First-principles data

Within r²SCAN+D4, triclinic C4HNBr3 in P-1 is found to have a density of 2.82 g/cm³ and an energy above competing phases of 470 meV/atom.

Within DFT (r2SCAN), rhombohedral MoTeO6 in R-3 is found to have a density of 5.50 g/cm³, an energy above competing phases of 56 meV/atom and a cohesive energy of 4.56 eV/atom.

hexagonal Ir3Co2La in P6/mmm was studied in DFT-PBE, where its density equals 13.87 g/cm³, its energy above competing phases equals 65 meV/atom, its cohesive energy equals 6.34 eV/atom and its states at Fermi level equals 1.43 per eV per atom.

tetragonal AlLaLi2O4 in I-42m was studied in DFT (r2SCAN), where its density equals 4.50 g/cm³, its energy above competing phases equals 23 meV/atom and its cohesive energy equals 5.75 eV/atom.

Sr2HgF6 in I4/mmm was studied in DFT (r2SCAN), where its density equals 5.83 g/cm³, its energy above competing phases equals 8 meV/atom and its cohesive energy equals 4.39 eV/atom.

Within DFT (r2SCAN), W2CrReB4 in Pmm2 is found to have a density of 13.63 g/cm³, an energy above competing phases of 51 meV/atom, a cohesive energy of 6.82 eV/atom and a states at Fermi level of 0.41 per eV per atom.

Within r²SCAN+U+rVV10, triclinic Mo3V2Li5O10 in P-1 is found to have a density of 5.06 g/cm³ and an energy above competing phases of 6 meV/atom.

Within r²SCAN+rVV10, orthorhombic NaCs2Br3 in Pmmm is found to have a density of 3.88 g/cm³, an energy above competing phases of 66 meV/atom and a cohesive energy of 3.10 eV/atom.